rhombohedral Y<sub>3</sub>ScO<sub>6</sub> (space group R-3, #148), point defect Ta<sub>Sc</sub> (site 2 of 2), 1 out of 4 | r²SCAN | substitution energy 5.09 eV
Ta2Ge (space group I4/mcm), neutral N interstitial, 24-atom cell, Ta-rich | rVV10 | defect formation energy -0.42 eV
tetragonal FePt<sub>2</sub>Au (space group P4/mmm, #123) | r²SCAN | density of states within about 0.2 eV of the Fermi level 0.499 states/eV per atom | mean Fermi velocity 5.883 10⁵ m/s | spin polarisation near the Fermi level -41.71 % | largest spin moment on one atom 3.396 μB
tetragonal TiTaNbRh (space group P4mm, #99) | vdW-DF-cx | density of states within about 0.4 eV of the Fermi level 0.823 states/eV per atom
monoclinic Y<sub>2</sub>IrNi (space group P2<sub>1</sub>/m, #11), (010) slab, 4.1 Å thick | vdW-DF (remark: doubtful) | density of states within about 0.2 eV of the Fermi level 0.822 states/eV per atom
monoclinic CuAg<sub>3</sub>Zn<sub>2</sub>Zr<sub>2</sub>Se<sub>8</sub> (space group C2, #5) | PET-OMat-S (machine-learned potential) | volume 26.0 Å³ per atom
UIr3 (space group Pm-3m), (111) surface, 6.9 Å film | MVS | density of states within about 0.2 eV of the Fermi level 1.300 states/eV per atom
orthorhombic Mg<sub>3</sub>SSe<sub>2</sub> (space group Immm, #71), (100) slab, 3.8 Å thick | r²SCAN | electron affinity 3.13 eV
Hf2TiGa2 (space group P4/mbm) | GGA-PBEsol | energy of formation -0.47 eV per atom
tetragonal Zr<sub>2</sub>FePt<sub>9</sub> (space group P4/mmm, #123), point defect Hf<sub>Zr</sub>, 1 out of 4 | GGA-PBEsol (remark: not the ground state) | substitution energy -0.13 eV
rhombohedral Sn<sub>3</sub>BiTe<sub>4</sub> (space group R-3m, #166), (10-10) slab, 4.0 Å thick | HSE06 (remark: doubtful: it includes the strain energy of another functional's geometry) | surface energy 0.24 J/m²
orthorhombic TaNbGe (space group Pnma, #62), (001) slab, 8.4 Å thick | rev-vdW-DF2 | density of states within about 0.2 eV of the Fermi level 0.633 states/eV per atom